DFT results

With r²SCAN, we obtain for a (001) slab of tetragonal LuScTi4Ni8Pd10 in P4/mmm (spin-unpolarized) an E_surf of 2.02 J/m^2.
Calculations on rhombohedral NaInS2 in R-3m with r2SCAN+rVV10 yield a density ρ of 4.06 g/cm3, a decomposition energy ΔEd (compound minus competing phases) of -81 meV atom⁻¹ and a cohesive energy per atom of 3.60 eV/atom.
Calculations on monoclinic Co3Ni2Pd in C2/m with r²SCAN yield a formation enthalpy of 0.04 eV/atom.
Calculations on the (3-2-12) surface of KBa4Sr3Bi3Te3 in R3 with r2SCAN+rVV10 (remark: may be polar) yield an E_surf of 0.61 J/m^2.
With r²SCAN, we obtain for a (10-10) slab of majindeite (Mg2Mo3O8) a r2SCAN energy change on adsorption of H2 without dissociation of -0.23 eV.
With r²SCAN, we obtain for hexagonal Hf3AlB4 in P-6m2 a total magnetic moment per atom of 0.00 μB/atom.
With r²SCAN, we obtain for Sc4Ta4SiC6 in P2/m a density ρ of 8.04 g/cm3, a decomposition energy ΔEd (compound minus competing phases) of 83 meV atom⁻¹, a cohesive energy per atom of 7.27 eV/atom and a density of states at the Fermi level of 0.24 per eV per atom.
Calculations on monoclinic Zr2TeO7 in P2_1/c with r²SCAN yield a B0 of 126 GPa.
Calculations on tetragonal RbCdBrCl2 in P4/mbm with r2SCAN+rVV10 yield a volume per atom of 28.5 Å^3/atom.
With the study of doping limits (r2SCAN, against HSE06's band edges), we obtain for LiNbO3-type ZnTiO3 in R3c an n-type pinning energy below the CBM of 0.91 eV and a p-type Fermi level limit above Ev of 2.04 eV.
Calculations on Si2O3Cl2 in R-3 with r2SCAN+rVV10 yield a calculated VBM–CBM gap of 6.50 eV.
Calculations on YHO in Pnma with r²SCAN yield a density ρ of 4.69 g/cm3, a decomposition energy ΔEd (compound minus competing phases) of -29 meV atom⁻¹ and a cohesive energy per atom of 5.59 eV/atom.
With r2SCAN+rVV10, with faces that a learned potential relaxed and DFT didn't, we obtain for hexagonal Hg2Cd9 in P-6m2 a nanoparticle formation energy ΔEf at a size of 5 nm, using slab models relaxed only with a machine-learned interatomic potential of 0.120 eV/atom.
With r²SCAN, we obtain for monoclinic Cu2CdSi3Se8 in C2 a density ρ of 4.73 g/cm3, a decomposition energy ΔEd (compound minus competing phases) of 55 meV atom⁻¹ and a cohesive energy per atom of 3.52 eV/atom.
Calculations on CsBa4Ag4 in Pmmn with r2SCAN+rVV10 yield a formation enthalpy of -0.19 eV/atom.
With r²SCAN, we obtain for trigonal BaZn2B3As2N3 in P321 a density ρ of 4.16 g/cm3, a decomposition energy ΔEd (compound minus competing phases) of 114 meV atom⁻¹ and a cohesive energy per atom of 4.99 eV/atom.
With r²SCAN, we obtain for monoclinic V2AlB8 in C2/m a density ρ of 4.14 g/cm3, a decomposition energy ΔEd (compound minus competing phases) of 82 meV atom⁻¹, a cohesive energy per atom of 6.04 eV/atom and a density of states at the Fermi level of 0.19 per eV per atom.
Calculations on tetragonal CaB3N in P4/mbm with HSE06 yield a calculated VBM–CBM gap of 0.24 eV.
With PBEsol, we obtain for hexagonal InTa8W6Si14N35 in P-6 a density ρ of 7.61 g/cm3, a decomposition energy ΔEd (compound minus competing phases) of 34 meV atom⁻¹ and a density of states at the Fermi level of 0.02 per eV per atom.
With r2SCAN+rVV10, we obtain for triclinic Y5Ge4Se14 in P1 a shear modulus of elasticity of 22 GPa and a modulus of elasticity of 58 GPa.
With r²SCAN, we obtain for orthorhombic MoIr2 in Cmcm a volume per atom of 14.5 Å^3/atom.
Calculations on orthorhombic LuCoSi in Pnma with r²SCAN yield a largest atomic magnetic moment of 0.84 μB, a net magnetization of 0.00 T, a magnitude of the spin polarisation of the Fermi-level density of states of 0.00 % and an energy by which FM order is favored over the best competing order of -19 meV per magnetic atom.
Calculations on monoclinic Fe3Pt5Al in C2 with r²SCAN yield a shear modulus of elasticity of 67 GPa and a modulus of elasticity of 181 GPa.
Calculations on cubic Ba2BiInO6 in Fm-3m with r2SCANh yield a calculated VBM–CBM gap of 0.99 eV.
With DD-RSH-CAM with spin-orbit coupling, we obtain for Na2SeS in P-3m1 a calculated Eg^dir − Eg (DD-RSH-CAM) of 0.00 eV.
With r²SCAN, we obtain for cubic La2Pd6Si in Fm-3m a formation enthalpy of -0.88 eV/atom.
With r²SCAN, we obtain for monoclinic AuHf2(PO4)3 in C2 a total magnetic moment per atom of 0.00 μB/atom.
With r²SCAN, we obtain for a (010) slab of monoclinic Zn4(NH2)2ClF5 in Pm an E_surf of 0.26 J/m^2.
Calculations on TlGa3F12 in R-3m with r²SCAN yield a total magnetic moment per atom of 0.00 μB/atom.
Calculations on the (001) surface of monoclinic WO3 in P21/c with r²SCAN yield a r²SCAN adsorption energy of H2O of -0.99 eV, a r²SCAN adsorption energy of NH3 of -1.29 eV and an E_ads(H2O) − E_ads(NH3) (r2SCAN) of 0.30 eV.
With r²SCAN, we obtain for orthorhombic Li2MgSiTe3Se in Pna2_1 a B0 of 21 GPa.
Calculations on a (110) slab of orthorhombic Mn2Fe3GeSi2 in Cmcm with r²SCAN yield an E_surf of 1.67 J/m^2.